DFT results

freestanding (001)-oriented monoclinic Hf0.5Zr0.5O2 (P21/c) thin film with a thickness of 6 cation layers, Hf and Zr on alternating planes, each surface covered with 2 HF per 27 Å² cell by r²SCAN+rVV10 (remark: not checked against measurements; sensitive to the arrangement of H; the k-mesh can miss a band edge) → electron affinity from the bulk band edge for the surface with the higher vacuum level 3.67 eV, bulk-based EA of the surface with the lower E_vac 2.42 eV
free-standing (011) slab of polar orthorhombic (Pca21) ZrO2 with 8 cation layers, polar axis ∥ c, 1 × (O → N at the P+ surface, O → F at the P− surface)/38 Å² by HSE06 on r²SCAN+rVV10 geometries (remark: not checked against measurements; the k-mesh can miss a band edge) → electron affinity of the P+ face measured from the bulk E_C 1.63 eV, EA (bulk band edge, negative polar face) 1.61 eV
t-HfO2 (101) slab in vacuum (P42/nmc, 5 cation layers), H2O adsorbed on both surfaces at 5 per 45 Å² each, indexed to lattice parameters 3.6, 3.6 and 5.2 Å by r²SCAN+rVV10 (remark: not checked against measurements; it may have no barrier to the lower form; some molecules are loosely bound and turn easily; sensitive to the arrangement of H; only metastable; the k-mesh can miss a band edge) → EA (bulk band edge, mean of both faces) 1.91 eV